Simulation summary

Crystal	Space group	Case	Method	Result
(100) orthorhombic K2S3 surface	Cmc21, No. 36	t_film = 3.6 Å	PBEsol	electron affinity 2.9 eV
hexagonal Te2Se	P63mc, No. 186	-	HSE06+D3(BJ)	electron effective mass 0.12 m_0
HfNi2Si2	I4/mmm	W substituting for Hf, 1 in 9	AM05	N(E) within ~0.4 eV of E_F 0.529 states/eV per atom
4Hb-TaS2	-	Na_Ta defect (site 2 of 2), 1-in-12 replacement	BEEF-vdW	N(E) within ~0.4 eV of E_F 0.519 states/eV per atom
hexagonal ordered CaCuP0.5As0.5	P-6m2, No. 187	-	HSE06	calculated direct band gap 1.302 eV
tetragonal Li2CuAsS4	I-42m, No. 121	Sb_S defect, 1-in-20 replacement	HSE06	lattice parameter a 5.333 Å; cell length c 11.15 Å; average bond length at the dopant site (4 nearest neighbors) 2.662 Å; relative variation of the volume per atom 2.099 %
Sc3As2S	-	film, in (10-10) orientation,, ~10 Å slab cut parallel to the {211} planes of the cubic parent structure	r2SCAN	N(E) within ~0.2 eV of E_F 0.745 states/eV per atom
monoclinic Ca2Sb2O2Se3	C2/m, No. 12	-	SevenNet-l3i5 (machine-learned potential)	E_f -1.5 eV per atom